We ran vdW-DF-C09 on Mn$_{2}$Rh$_{3}$Bi (P-3m1) and found that its density of states within about 0.2 eV of the Fermi level is 0.656 states/eV per atom, its spin polarisation near the Fermi level is 8.52 % and its largest spin moment on one atom is 3.711 μB.

When Ni$_{3}$Fe (I4/mmm) is calculated with HSE06, the density of states within about 0.2 eV of the Fermi level is 0.301 states/eV per atom, the spin polarisation near the Fermi level is -30.91 % and the largest spin moment on one atom is 3.457 μB. As measured, Ni3Fe (Cu3Au type, Pm-3m) has an ordered moment of 2.97 μB (for Fe, ordered, neutron diffraction).

When HfTi$_{4}$MoSi$_{4}$ (P4/m) (uniaxial strain ε = +1.2% along [110]) is calculated with r2SCAN, the density of states within about 0.2 eV of the Fermi level is 0.433 states/eV per atom, the energy relative to the unstrained cell is 1.642 meV/atom and the uniaxial stress, positive in tension is 3.154 GPa.

When K$_{2}$TiN$_{2}$ (P-3m1) (+1.2% (0001) biaxial strain) is calculated with MS-PBEl, the density of states within about 0.2 eV of the Fermi level is 0.478 states/eV per atom.